When Si (Fd-3m) is measured, the Poisson's ratio is 0.28 (298 K), the longitudinal speed of sound is 8430 m/s, or 8.43 km/s, the transverse speed of sound is 5.34 km/s and the Debye temperature is 658 K (value at 0 K). When Si (diamond, Fd-3m) is measured, the Knoop hardness is 1150 kgf/mm² (300 K). Within Tersoff (force field), 4H-Si (space group P63/mmc) is found to have an elastic constant C44 of 45.39 GPa, a Poisson's ratio (Hill average) of 0.275, a Vickers hardness (empirical estimate) of 7.832 GPa, a longitudinal speed of sound in a polycrystal of 8.469 km/s, a transverse speed of sound in a polycrystal of 4.720 km/s and an elastic Debye temperature of 576.1 K.